DFT results

| Compound | Space group | Case | Theory | Average Bader charge of 3 In atoms 2.8 Å from the defect center [e] | Average Bader charge of 3 P atoms 3.3 Å from the defect center [e] | Average Bader charge of 5 P atoms 4.2 Å from the defect center [e] | Average Bader charge of 5 In atoms 4.4 Å from the defect center [e] | Average Bader charge of 3 P atoms 5.0 Å from the defect center [e] |
|---|---|---|---|---|---|---|---|---|
| zinc blende indium monophosphide | F-43m | N-for-P substitution next to a Cd-for-In substitution, q = -1 | DFT (r2SCAN) | 0.97 | -0.82 | -0.83 | 0.81 | -0.84 |